{"formula": "orthorhombic lanthanum indate", "xc": "optB88-vdW", "remark": "doubtful: it includes the strain energy of another functional's geometry", "energy relative to the R-3c phase [meV/atom]": -48.52}
{"formula": "Ge2HfO8Zr", "sg": "C222", "xc": "SevenNet-0 (machine-learned potential)", "lowest zone-center optical phonon frequency (negative if imaginary) [cm-1]": 66.29}
{"formula": "AlMoTi2", "sg": "Fm-3m", "xc": "EAM (force field)", "remark": "without LO-TO splitting", "maximum zone-center phonon frequency (no LO-TO splitting) [cm-1]": 268}
{"formula": "2H-gallium antimonide", "xc": "PBE+D3", "lowest zone-center optical phonon frequency (negative if imaginary) [cm-1]": 76.50}
{"formula": "Co3Fe", "sg": "C2/m", "xc": "GGA-PBEsol", "a-axis lattice constant [Å]": 8.170, "cell length b [Å]": 2.467, "unit-cell parameter c [Å]": 4.265, "ρ_calc [g/cm3]": 9.127, "average nearest-neighbour interatomic distance [Å]": 2.441, "conventional-cell β [°]": 100.0}
{"formula": "Ga2In2P3Sb", "sg": "Amm2", "xc": "r²SCAN", "remark": "doubtful: it includes the strain energy of another functional's geometry", "E_form [eV per atom]": -0.31}
{"formula": "Pd3Zn3Al2", "sg": "Pmm2", "case": "at 3 GPa", "xc": "GGA-PBE", "a-axis lattice constant [Å]": 4.221, "cell length b [Å]": 5.621, "unit-cell parameter c [Å]": 4.864, "ρ_calc [g/cm3]": 8.192, "average nearest-neighbour interatomic distance [Å]": 2.655, "shortest center-to-vertex distance in the Pd coordination polyhedron [Å]": 2.650}
{"formula": "BST50", "sg": "P4/mmm", "xc": "GGA-PBEsol", "volume per atom [Å³ per atom]": 12.1}